| Compound | System | Theory | Remark | Result |
|---|---|---|---|---|
| a free-standing (111) film of 3 cation layers cut from monoclinic (P21/c) HfO2 | with 4 × (O replaced by 2 F) on each face per 49 Å² cell | r2SCAN+rVV10 | not checked against measurements; the k-mesh can miss a band edge | average bulk-based EA of the two surfaces 5.19 eV |
| free-standing ZrO₂ slab (parent phase: polar orthorhombic Pca21, orientation: (101), cation layers: 8) | polarized along c, with NH₂⁻ and H⁺ bound to the positive and negative surfaces respectively, each at a coverage of 1 per 37 Å² | one-shot HSE06 on r2SCAN+rVV10 orbitals and geometries | not checked against measurements; sensitive to the arrangement of H; the k-mesh can miss a band edge | electron affinity from the bulk CBM at the positive polar surface 1.49 eV; electron affinity χ of the negatively poled surface, referenced to the bulk conduction band minimum 1.31 eV |
| a free-standing (100) film of 12 cation layers cut from polar orthorhombic (Pca21) Hf0.5Zr0.5O2 | polar axis c, Hf and Zr in alternate planes, bare | r2SCAN+rVV10 | not checked against measurements; the k-mesh can miss a band edge | electron affinity from the bulk CBM at the positive polar surface 3.19 eV; electron affinity χ of the negatively poled surface, referenced to the bulk conduction band minimum 3.65 eV |